DFT results

- DyBiTe3 (R3m), (11-20) slab: r²SCAN+rVV10 γ_surf 0.68 J/m2